{"formula": "gaseous TiCl2(OiPr)2", "xc": "PBE0-D3(BJ)", "Ti-Cl distance (centre to ligand) [Å]": 2.219, "shortest Ti-O distance (centre to ligand) [Å]": 1.734, "longest Ti-O distance (centre to ligand) [Å]": 1.748, "intrinsic atomic orbital charge on the central Ti [e]": 1.34, "Bader charge on the central Ti [e]": 2.21}